First-principles data

| formula | space group | method | calculated energy band gap [eV] |
|---|---|---|---|
| Cd6HgTe7 | R3m | HSE06 hybrid DFT | 1.1 |